Task: estimate the LAK on r2SCAN geometries result for an O atom (bonded to 2 In and 1 Ga; 3.01 Å from the defect) at interstitial H (charge +1; as a hydroxyl; nearest metals Ga at 2.4 Å, Ga at 2.7 Å, In at 2.8 Å, Ga at 3.1 Å and Ga at 3.4 Å) in amorphous In-Ga-Zn-O (In:Ga:Zn = 3:2:1) (remark: such values missed their lab check; a learned potential made the glass).
Answer: quadrupole coupling C_Q of ¹⁷O 4.86 MHz

Q: What does r2SCAN with semicore states give for an O atom (bonded to 3 Ga at 1.83 to 2.04 Å) in non-crystalline Ga-Zn oxide of metal composition Ga:Zn = 2:1 (quenched, defect-free, sample ID 1) (remark: such values missed their lab check; a learned potential made the glass)?
A: The quadrupole coupling C_Q of ¹⁷O is 5.59 MHz.

Q: What does HSE06 on r2SCAN geometries give for an O atom (bonded to 2 In and 1 Ga; 3.29 Å from the defect) at an O vacancy holding two H (charge +2; as one H on metal and a hydroxyl; the missing O was bonded to 3 In and 1 Ga; nearest metals Ga at 1.7 Å, In at 2.3 Å, In at 2.6 Å, In at 2.9 Å and In at 3.3 Å) in amorphous In-Ga-Zn-O (In:Ga:Zn = 3:1:1) (remark: such values missed their lab check; a learned potential made the glass)?
A: The quadrupole coupling C_Q of ¹⁷O is 6.12 MHz.

Q: What does LAK on r2SCAN geometries give for an O atom (bonded to 3 In and 1 Zn; 2.88 Å from the defect) at an O vacancy holding one H (charge +1; as H on metal; the missing O was bonded to 3 In; nearest metals In at 2.0 Å, In at 2.1 Å, In at 2.8 Å, In at 3.3 Å and In at 3.7 Å) in non-crystalline In-Zn oxide of metal composition In:Zn = 2:1 (remark: such values missed their lab check; a learned potential made the glass)?
A: The quadrupole coupling C_Q of ¹⁷O is -1.69 MHz.

Q: What does r²SCAN give for an O atom (bonded to 4 Zn; 2.76 Å from the defect) at an O vacancy holding two H (charge 0; as two H on metals; the missing O was bonded to 2 Ga and 1 Zn; nearest metals Ga at 1.7 Å, Zn at 1.9 Å, Ga at 2.9 Å, Zn at 3.4 Å and Zn at 3.6 Å) in non-crystalline Ga-Zn oxide of metal composition Ga:Zn = 1:5 (remark: such values missed their lab check; a learned potential made the glass; includes a lasting rearrangement of the glass)?
A: The quadrupole coupling C_Q of ¹⁷O is 2.77 MHz and the field-gradient asymmetry η is 0.78.

Task: estimate the r²SCAN result for an O atom (bonded to 1 In, 1 Ga and 2 Zn; 2.92 Å from the defect) at an O vacancy holding one H (charge +1; as H on metal; the missing O was bonded to 2 Ga and 2 Zn; nearest metals Zn at 1.7 Å, Ga at 1.7 Å, Ga at 2.3 Å, Zn at 2.6 Å and Zn at 3.6 Å) in amorphous InGaZnO4 (remark: such values missed their lab check; a learned potential made the glass).
Answer: quadrupole coupling C_Q of ¹⁷O 3.22 MHz and field-gradient asymmetry η 0.58

Task: estimate the HSE06 on r2SCAN geometries result for an O atom (bonded to 4 In; 2.78 Å from the defect) at an O vacancy holding one H (charge +1; as H on metal; the missing O was bonded to 3 In; nearest metals In at 1.9 Å, In at 2.0 Å, In at 2.9 Å, In at 3.6 Å and In at 3.7 Å) in amorphous In2O3 (remark: such values missed their lab check; a learned potential made the glass).
Answer: quadrupole coupling C_Q of ¹⁷O 2.90 MHz

Q: What does r²SCAN give for an O atom (bonded to 2 In and 1 Ga; 3.78 Å from the defect) at an O vacancy holding two H (charge +2; as one H on metal and a hydroxyl; the missing O was bonded to 3 In and 1 Zn; nearest metals In at 1.9 Å, In at 2.3 Å, Zn at 2.6 Å, In at 2.8 Å and In at 3.4 Å) in amorphous In-Ga-Zn oxide (In:Ga:Zn = 10:1:1) (remark: such values missed their lab check; a learned potential made the glass)?
A: The quadrupole coupling C_Q of ¹⁷O is 4.66 MHz and the field-gradient asymmetry η is 0.22.

Task: estimate the r²SCAN result for an O atom (bonded to 1 Ga and 3 Zn; 3.00 Å from the defect) at interstitial H (charge +1; as a hydroxyl; nearest metals Zn at 2.3 Å, Zn at 2.4 Å, Zn at 2.5 Å, Zn at 2.8 Å and Zn at 3.2 Å) in amorphous Ga-Zn oxide (Ga:Zn = 1:1) (remark: such values missed their lab check; a learned potential made the glass).
Answer: quadrupole coupling C_Q of ¹⁷O 3.38 MHz and field-gradient asymmetry η 0.13

Q: What does LAK on r2SCAN geometries give for an O atom (bonded to 2 In and 2 Zn; 2.71 Å from the defect) at an O vacancy holding one H (charge +1; as H on metal; the missing O was bonded to 2 In, 1 Ga and 1 Zn; nearest metals Zn at 1.8 Å, In at 2.0 Å, In at 2.1 Å, Ga at 2.8 Å and Ga at 3.5 Å) in amorphous In-Ga-Zn-O (In:Ga:Zn = 3:1:2) (remark: such values missed their lab check; a learned potential made the glass)?
A: The quadrupole coupling C_Q of ¹⁷O is 1.85 MHz.

Task: estimate the r²SCAN result for an O atom (bonded to 2 In and 2 Zn; 2.91 Å from the defect) at interstitial H (charge +1; as a hydroxyl; nearest metals Zn at 2.3 Å, Zn at 2.6 Å, In at 2.6 Å, In at 2.6 Å and Ga at 2.8 Å) in amorphous In-Ga-Zn oxide (In:Ga:Zn = 5:1:3) (remark: such values missed their lab check; a learned potential made the glass).
Answer: quadrupole coupling C_Q of ¹⁷O 3.70 MHz and field-gradient asymmetry η 0.88

Q: What does r²SCAN give for an O atom (bonded to 2 In, 1 Ga and 1 Zn; 3.32 Å from the defect) at an O vacancy (charge +2; the missing O was bonded to 1 In, 1 Ga and 1 Zn; nearest metals In at 2.8 Å, Zn at 2.9 Å, Ga at 3.1 Å, In at 3.3 Å and Ga at 3.5 Å) in amorphous In-Ga-Zn-O (In:Ga:Zn = 2:3:1) (remark: such values missed their lab check; a learned potential made the glass; includes a lasting rearrangement of the glass)?
A: The quadrupole coupling C_Q of ¹⁷O is -2.80 MHz and the field-gradient asymmetry η is 0.74.

Q: What does r²SCAN give for an O atom (bonded to 2 In and 2 Ga; 3.85 Å from the defect) at interstitial H (charge -1; as H on metal; nearest metals In at 1.8 Å, In at 2.2 Å, Ga at 2.3 Å, In at 2.6 Å and Ga at 3.5 Å) in non-crystalline In-Ga oxide of metal composition In:Ga = 2:1 (remark: such values missed their lab check; a learned potential made the glass; usually not the lowest form at this charge)?
A: The quadrupole coupling C_Q of ¹⁷O is -3.16 MHz and the field-gradient asymmetry η is 0.38.

Q: What does r²SCAN give for an O atom (bonded to 1 In, 1 Ga and 2 Zn; 3.02 Å from the defect) at interstitial H (charge -1; as a hydroxyl; nearest metals Zn at 2.1 Å, In at 2.4 Å, Zn at 2.5 Å, Zn at 2.6 Å and Zn at 2.9 Å) in amorphous In-Ga-Zn oxide (In:Ga:Zn = 5:1:6) (remark: such values missed their lab check; a learned potential made the glass; the structure isn't a minimum in HSE06; it may ionize in a larger cell; metals trap two of the electrons, and in HSE06 such forms are almost never as stable as charge +1; includes a lasting rearrangement of the glass)?
A: The quadrupole coupling C_Q of ¹⁷O is -3.17 MHz and the field-gradient asymmetry η is 0.80.

Q: What does HSE06 on r2SCAN geometries give for an O atom (bonded to 1 Ga and 2 Zn; 3.27 Å from the defect) at an O vacancy (charge 0; the missing O was bonded to 1 Ga and 2 Zn; nearest metals Ga at 1.5 Å, Zn at 1.6 Å, Zn at 2.6 Å, Ga at 2.9 Å and Zn at 3.7 Å) in amorphous In-Ga-Zn-O (In:Ga:Zn = 1:3:6) (remark: such values missed their lab check; a learned potential made the glass; includes a lasting rearrangement of the glass)?
A: The quadrupole coupling C_Q of ¹⁷O is 3.94 MHz.

Task: estimate the LAK on r2SCAN geometries result for an O atom (bonded to 2 In and 1 Ga; 2.88 Å from the defect) at an O vacancy holding one H (charge +1; as H on metal; the missing O was bonded to 1 In, 1 Ga and 2 Zn; nearest metals Ga at 1.8 Å, Zn at 2.0 Å, Zn at 2.4 Å, In at 2.6 Å and Zn at 3.5 Å) in amorphous In-Ga-Zn-O (In:Ga:Zn = 2:1:3) (remark: such values missed their lab check; a learned potential made the glass).
Answer: quadrupole coupling C_Q of ¹⁷O 4.36 MHz

Q: What does HSE06 on r2SCAN geometries give for an O atom (bonded to 4 In; 3.19 Å from the defect) at interstitial H (charge +1; as a hydroxyl; nearest metals Zn at 2.4 Å, Zn at 2.6 Å, Zn at 2.6 Å, In at 2.7 Å and Zn at 2.8 Å) in non-crystalline In-Zn oxide of metal composition In:Zn = 1:2 (remark: such values missed their lab check; a learned potential made the glass)?
A: The quadrupole coupling C_Q of ¹⁷O is -2.08 MHz.

Q: What does r2SCAN with semicore states give for an O atom (bonded to 3 In and 1 Zn at 1.99 to 2.23 Å) in non-crystalline In-Zn oxide of metal composition In:Zn = 5:1 (quenched, defect-free, sample ID 2) (remark: such values missed their lab check; a learned potential made the glass)?
A: The quadrupole coupling C_Q of ¹⁷O is 2.43 MHz.

Task: estimate the LAK on r2SCAN geometries result for an O atom (bonded to 4 Zn; 3.56 Å from the defect) at interstitial H (charge +1; as a hydroxyl; nearest metals Zn at 2.3 Å, Zn at 2.4 Å, Zn at 2.5 Å, Zn at 2.6 Å and Zn at 2.7 Å) in non-crystalline In-Zn oxide of metal composition In:Zn = 1:3 (remark: such values missed their lab check; a learned potential made the glass).
Answer: quadrupole coupling C_Q of ¹⁷O -2.28 MHz

Task: estimate the LAK on r2SCAN geometries result for an O atom (bonded to 2 In and 1 Ga; 3.27 Å from the defect) at an O vacancy holding two H (charge +2; as one H on metal and a hydroxyl; the missing O was bonded to 3 In; nearest metals In at 2.1 Å, In at 2.5 Å, Zn at 2.8 Å, In at 2.9 Å and Zn at 3.4 Å) in amorphous In-Ga-Zn-O (In:Ga:Zn = 4:2:3) (remark: such values missed their lab check; a learned potential made the glass).
Answer: quadrupole coupling C_Q of ¹⁷O 4.93 MHz

Task: estimate the LAK on r2SCAN geometries result for an O atom (bonded to 2 Ga and 1 Zn; 3.54 Å from the defect) at interstitial H (charge -1; as H on metal; nearest metals Ga at 1.7 Å, Ga at 2.0 Å, Ga at 2.5 Å, Zn at 2.9 Å and Ga at 3.1 Å) in non-crystalline Ga-Zn oxide of metal composition Ga:Zn = 5:1 (remark: such values missed their lab check; a learned potential made the glass; usually not the lowest form at this charge).
Answer: quadrupole coupling C_Q of ¹⁷O 5.01 MHz

Q: What does LAK on r2SCAN geometries give for an O atom (bonded to 3 In and 1 Ga; to 2 In and 1 Ga without the defect; 3.86 Å from the defect) at interstitial H (charge -1; as a hydroxyl; nearest metals Ga at 2.5 Å, In at 2.6 Å, In at 2.9 Å, Ga at 3.0 Å and In at 3.1 Å) in amorphous In-Ga oxide (In:Ga = 3:1) (remark: such values missed their lab check; a learned potential made the glass; metals trap two of the electrons, and in HSE06 such forms are almost never as stable as charge +1; the sign means little, as η is near 1)?
A: The quadrupole coupling C_Q of ¹⁷O is -3.22 MHz.

Q: What does LAK on r2SCAN geometries give for an O atom (bonded to 3 In and 1 Ga; to 2 In and 1 Ga without the defect; 2.98 Å from the defect) at an O vacancy holding two H (charge 0; as two H on metals; the missing O was bonded to 1 In and 2 Ga; nearest metals Ga at 1.9 Å, Ga at 2.0 Å, In at 2.2 Å, In at 3.2 Å and Ga at 3.2 Å) in non-crystalline In-Ga oxide of metal composition In:Ga = 1:1 (remark: such values missed their lab check; a learned potential made the glass)?
A: The quadrupole coupling C_Q of ¹⁷O is 2.26 MHz.

Q: What does HSE06 on r2SCAN geometries give for an O atom (bonded to 2 In and 2 Zn; 3.00 Å from the defect) at an O vacancy holding two H (charge +2; as one H on metal and a hydroxyl; the missing O was bonded to 1 In and 3 Zn; nearest metals Zn at 1.9 Å, Zn at 2.0 Å, Zn at 2.4 Å, In at 2.6 Å and Ga at 3.1 Å) in amorphous In-Ga-Zn oxide (In:Ga:Zn = 1:1:4) (remark: such values missed their lab check; a learned potential made the glass)?
A: The quadrupole coupling C_Q of ¹⁷O is 3.52 MHz.